Computed values

We ran r2SCAN on C at the [001] Σ13 (510) symmetric tilt grain boundary in bcc Mo (most stable interstitial site, one solute atom per 0.76 nm²) (remark: this method missed its lab check) and found that its segregation energy relative to an interstitial site in bulk Mo (negative = favorable segregation) is -2.65 eV.